Computed values

| formula | space group | theory | mean formation energy of a set of vacancies (RPA-corrected) [eV] |
|---|---|---|---|
| B20 manganese monosilicide | - | r2SCAN with the RPA's correction | 1.74 |
| ErPt5Si | P4/mmm, #123 | r2SCAN with the RPA's correction | 1.71 |
| D022 Pd3In | - | r2SCAN with the RPA's correction | 1.42 |
| AuZn | P63/mmc, #194 | r2SCAN with the RPA's correction | 0.88 |
| orthorhombic dinickel silicide | - | r2SCAN with the RPA's correction | 0.75 |
| Fe2Pt | I4/mmm, #139 | r2SCAN with the RPA's correction | 1.04 |
| L12 YIn3 | - | r2SCAN with the RPA's correction | 0.90 |
| Pd2CuIn | I4/mmm, #139 | r2SCAN with the RPA's correction | 1.37 |